Formula; Symmetry; System; Theory; Remark; Result
amorphous ZrO2 layer between (001)-oriented TiN electrodes with an additional 5.2 oxygen atoms per square nanometre; -; "Ti atom (bonded to 5 N at 2.06 to 2.15 Å and 1 O at 2.15 Å; bonded to the added O; 2.2 Å into the electrode from the electrode's outer plane) at interstitial O (2.3 Å into the electrode from the electrode's outer plane) in a stack"; r²SCAN; "one small model of the interface; includes a wider rearrangement of the stack; atoms move off their sites"; Bader partial charge q of titanium (ground state) 1.91 e
H interstitial in amorphous In-Ga-Sn-O (In:Ga:Sn = 1:1:1); -; charge: -1, H–In bond: 1.76 Å, nearest O to H: 2.49 Å; r²SCAN; "a learned potential made the glass; this method's wavenumbers just missed their lab check"; "frequency of the highest harmonic H mode 1632 cm^-1; net atomic charge of H from Bader analysis -0.41 e"
alpha-aluminium oxide; -; C(Al)-Cl(O), net charge 0 e; r²SCAN; such values missed their lab check; "initial-state O 1s core-level shift ΔEB with respect to the perfect crystal for the atom at 1.7 Å from the defect centre 1.66 eV; initial-state O 1s core-level shift ΔEB with respect to the perfect crystal for the atom at 1.8 Å from the defect centre 1.91 eV; O 1s binding energy shift from the defect-free crystal in the initial-state approximation, for one atom 2.6 Å from the defect centre (lower value of 2 site types at this distance) -1.18 eV; initial-state chemical shift of the oxygen 1s binding energy, referenced to the perfect lattice, for the atom with the higher value of 2 distinct kinds lying 2.6 Å from the centre of the defect -1.10 eV; initial-state O 1s core-level shift ΔEB with respect to the perfect crystal for the atom at 2.8 Å from the defect centre 0.19 eV; O 1s binding energy shift from the defect-free crystal in the initial-state approximation, for one atom 2.9 Å from the defect centre (lower value of 2 site types at this distance) -1.28 eV"
HfZrO4 (hafnium zirconate); Pc; Sr(Hf)-V(O), polar orthorhombic phase, Hf and Zr in alternate (001) planes, charge -1, spin 1/2, on the O site with 2 Hf and 1 Zr at a mean 2.11 Å, about C1 symmetry, nucleus: O with 2 Hf at 2.12 to 2.24 Å and 2 Zr at 2.15 to 2.21 Å, 2.21 Å from the atom with the most spin; PBEsol on HSE06 geometries; -; "isotropic hyperfine parameter a for ¹⁷O -11.5 MHz; axial component of the ¹⁷O hyperfine tensor, (A∥ − A_iso)/2 -1.51 MHz; quadrupolar coupling constant χ of oxygen-17 -1.22 MHz; spin-up minus spin-down electron count in the atom's Voronoi cell 0.013 electrons"
originally adsorbate-free Si(111) in the (2×2) adatom/rest-atom reconstruction, with 2.6 I nm⁻² added by adsorption; -; reaction HI(g) → I(surface) + 1/2 H2(g), cell area 1.53 nm²; r²SCAN+rVV10; "this method missed its lab check on metals; a rebuilt layer, which a real surface needn't reach"; average reaction energy from zero to this coverage -2.04 eV
β-Si3N4(0001) with 6.0 NH2 and 6.0 NH per nm²; -; "reaction N-H* + N-Si(NH2)3* → (N)2Si(NH2)2* + NH3 (condensation; following N-H* + SiCl4 → N-SiCl3* + HCl and then N-SiCl3* + NH3 → N-SiCl2(NH2)* + HCl and then N-SiCl2(NH2)* + NH3 → N-SiCl(NH2)2* + HCl and then N-SiCl(NH2)2* + NH3 → N-Si(NH2)3* + HCl; the grafted Si is bonded to one NH of the surface), 1.50 nm² cell"; HSE06-D3(BJ)//r²SCAN+rVV10; not checked against measurements; ΔE_rxn (to separated products) 0.50 eV
Si solute at the Σ7(321)[-111] STGB of fcc Cu; -; one solute per 0.96 nm² of GB, occupying the most loosely packed Cu site; r²SCAN; this method missed its lab check; E_seg relative to a substitutional site in bulk Cu (negative if bound) 0.12 eV
reaction Ru(C6H6)(chd)* → Ru(C6H6)* + chd* on Ru(10-15) precovered with 5.9 CO per nm²; -; 1.69 nm² cell, chd: 1,3-cyclohexadiene; rev-vdW-DF2; "the barrier may be too high, as the path starts above the reactants' lowest state; DFT didn't follow the whole path"; "ruthenium-carbon distance in the activated complex (bond being broken) 2.16 Å; imaginary frequency of the transition state (magnitude, rigid slab) 96 cm^-1; net Bader charge on the adsorbate in the activated complex -0.19 e; ZPE correction to the forward barrier -0.07 eV"